Q: What does PET-OMat-S (machine-learned potential) give for Co substituting for Si (next to 1 Ge and 3 Si) in GeSi3 [Cmcm] (1 in 24)?
A: The substitutional energy is 1.80 eV.

Q: What does revPBE give for As replacing Sb (As$_{Sb}$) in Al$_3$InSb$_4$ [P$\bar{4}$3m, no. 215] (1 in 16) (remark: doubtful: it includes the strain energy of another functional's geometry)?
A: The substitutional energy is -0.36 eV.

Task: estimate the PBEsol result for I replacing Te (I$_{Te}$) in SnPbTe$_2$ [R$\bar{3}$m, no. 166] (1 in 14).
Answer: substitutional energy 0.10 eV

Task: estimate the PBEsol result for Cd replacing Ag (Cd$_{Ag}$) (site 1 of 2) in Ag$_3$AsSe$_4$ [I$\bar{4}$2m, no. 121] (1 in 12).
Answer: substitutional energy -0.78 eV

Task: estimate the PBEsol result for Al substituting for Ge in Ge3Si3N8 [P31c] (1 in 6).
Answer: substitutional energy -0.67 eV

Q: What does PBE give for Zn substituting for Ag in Ag [Fm-3m] (1 in 27) (remark: doubtful)?
A: The substitutional energy is -0.03 eV.

Q: What does r2SCAN give for Al replacing Zn (Al$_{Zn}$) in HgZnTe$_2$ [R3m, no. 160] (1 in 7)?
A: The substitutional energy is 0.95 eV.

Task: estimate the r²SCAN+rVV10 result for Nb replacing Cr (Nb$_{Cr}$) in WCr$_2$P$_3$ [P$\bar{6}$m2, no. 187] (1 in 8).
Answer: substitutional energy -0.81 eV

Task: estimate the PET-OMat-S (machine-learned potential) result for Al replacing Sn (Al$_{Sn}$) in ScSnSe$_2$I [I$\bar{4}$m2, no. 119] (1 in 5).
Answer: substitutional energy 0.08 eV

Task: estimate the LDA result for Cs replacing Ba (Cs$_{Ba}$) in BaTiO$_3$ [Amm2, no. 38] (under +1% of biaxial strain in the (001) plane, 1 in 6).
Answer: substitutional energy 5.46 eV

Task: estimate the r2SCAN result for Si replacing Ga (Si$_{Ga}$) in InGaS$_3$ [R3c, no. 161] (1 in 8) (remark: doubtful).
Answer: substitutional energy 1.16 eV

Q: What does SevenNet-0 (machine-learned potential) give for Mg replacing Y (Mg$_{Y}$) in YSc$_2$N$_3$ [Pmmm, no. 47] (1 in 4)?
A: The substitutional energy is 2.02 eV.

Task: estimate the MACE-MPA-0 (machine-learned potential) result for As substituting for Ge (site 3 of 6) in SiGe [Cm] (1 in 18).
Answer: substitutional energy 0.01 eV

Task: estimate the r2SCAN result for Pb replacing Al (Pb$_{Al}$) (next to 2 N) in In$_2$Al$_2$N$_3$P [Pmm2, no. 25] (1 in 8) (remark: doubtful: it includes the strain energy of another functional's geometry).
Answer: substitutional energy 3.25 eV

Task: estimate the r2SCAN result for As substituting for P (3-fold site) in Al5BN4P2 [P3m1] (1 in 8) (remark: doubtful: it includes the strain energy of another functional's geometry).
Answer: substitutional energy 0.58 eV

Task: estimate the MACE-MPA-0 (machine-learned potential) result for Au replacing Hg (Au$_{Hg}$) (site 1 of 3) in Cd$_3$Hg$_3$Se$_2$Te$_4$ [P1, no. 1] (1 in 6).
Answer: substitutional energy 0.22 eV

Task: estimate the WC result for Ni substituting for Li in LiBiCl6 [R-3] (1 in 4) (remark: doubtful: it includes the strain energy of another functional's geometry).
Answer: substitutional energy 1.79 eV

Q: What does LDA give for Sb replacing Sn (Sb$_{Sn}$) in SnMoSe$_4$ [P$\bar{6}$m2, no. 187] (1 in 4) (remark: doubtful: it includes the strain energy of another functional's geometry)?
A: The substitutional energy is 0.32 eV.

Task: estimate the r²SCAN+D3(BJ) result for F replacing O (F$_{O}$) (site 3 of 3) in monoclinic Ga$_2$O$_3$ (1 in 18).
Answer: substitutional energy 1.21 eV

Q: What does r2SCAN give for As replacing S (As$_{S}$) (next to 3 Zr) in ZrVS$_4$ [P$\bar{6}$m2, no. 187] (under +1% of biaxial strain in the (0001) plane, 1 in 16) (remark: doubtful: it includes the strain energy of another functional's geometry)?
A: The substitutional energy is 2.84 eV.

Task: estimate the PBE+D3(BJ) result for Pb replacing In (Pb$_{In}$) in InGa$_3$Se$_4$ [P3m1, no. 156] (1 in 4).
Answer: substitutional energy 1.39 eV

Task: estimate the LDA result for Ta replacing Ti (Ta$_{Ti}$) (site 1 of 2) in ZrTi$_3$O$_8$ [C222, no. 21] (1 in 9) (remark: doubtful: it includes the strain energy of another functional's geometry).
Answer: substitutional energy 0.73 eV

Q: What does SevenNet-0 (machine-learned potential) give for C substituting for N (next to 2 In, 2 Sc and 2 Y) in YSc2InN4 [Pmmm] (1 in 16)?
A: The substitutional energy is 2.57 eV.

Q: What does rev-vdW-DF2 give for Ni substituting for Fe in FeNbSe4 [P-6m2] (1 in 4)?
A: The substitutional energy is 0.44 eV.